Q: What does DFT-PBEsol give for a neutral Ir vacancy in SrIrZnGa (R3m) (32-atom cell)?
A: The DOS within ~0.4 eV of E_F is 0.489 states/eV per atom.

Task: estimate the DFT-HSE06 result for the (11-20) surface of ScPbIO6 (P312) (5.4 Å film).
Answer: conduction band minimum below the vacuum level 4.27 eV

Task: estimate the DFT-r2SCAN result for Co4Se5S3 (R3, #146).
Answer: V/N 15.2 Å³/atom

Q: What does PBEsol+U give for Bi_Sr in Ruddlesden-Popper Sr2TiO4 (substituted fraction x = 1/10) (remark: doubtful)?
A: The total spin magnetic moment of the cell is 0.125 μB and the maximum atom-resolved spin moment is 0.025 μB.

Q: What does DFT-r2SCAN give for a neutral Ga-on-Ru antisite in Sr2RuGa (R3m) (28-atom cell)?
A: The average outward breathing displacement of the defect's nearest neighbours is 0.070 Å and the maximum atomic displacement in the host lattice is 0.070 Å.

Task: estimate the DFT-HSE06 result for Mg4WTe3O16 (C2, #5).
Answer: V/N 10.9 Å³/atom

Task: estimate the DFT-PBEsol result for InGa4P2As3 (100) (I-4m2, #119) (t_film = 8.0 Å).
Answer: theoretical E_g 0.94 eV

Task: estimate the r²SCAN+D3(BJ)-ATM result for Cd substituting for Cu (site 3 of 3) in AgCu3Zn4 (P4/mmm) (1 in 12) (remark: doubtful: it includes the strain energy of another functional's geometry).
Answer: substitution energy 0.83 eV

Q: What does DFT-HSE06 give for Zn substituting for Au (9-fold site) in BaAu3Si (I4mm) (1 in 15)?
A: The substitution energy is 0.25 eV.

Q: What does DFT-r2SCAN give for Sn_Sb in Hf4SbAs2P (P-6m2, #187) (substituted fraction x = 1/4)?
A: The DOS within ~0.4 eV of E_F is 0.301 states/eV per atom.

Q: What does DFT-HSE06 give for neutral V_Sr (15-fold site) in Sr3Ga3Al2 (P21/m, #11) (supercell of 32 atoms)?
A: The DOS within ~0.4 eV of E_F is 0.332 states/eV per atom.

Task: estimate the r²SCAN+SOC result for Mg2TaPt3 (P4/mmm, #123).
Answer: V/N 15.7 Å³/atom

Task: estimate the DFT-PBEsol result for a (0001)-oriented film of Zr3In (approx. thickness 10 Å, Sn instead of the outermost In).
Answer: DOS within ~0.2 eV of E_F 1.287 states/eV per atom

Q: What does DFT-r2SCAN give for Ta_Ti (5-fold site) in Ti5P3 (P63/mcm, #193) (substituted fraction x = 1/20)?
A: The DOS within ~0.4 eV of E_F is 0.784 states/eV per atom.

Task: estimate the rVV10 result for a nanosheet of Hf3Zr2S6Te4 (Cm, #8) (2L).
Answer: nearest-neighbor distance averaged over all atoms 2.647 Å, thickness between the outermost atoms 10.32 Å and average spacing between adjacent layers 6.401 Å

Task: estimate the HSE06@PBE result for Cs2AgAuBr2Cl4 (Fmmm, #69).
Answer: theoretical E_g 1.37 eV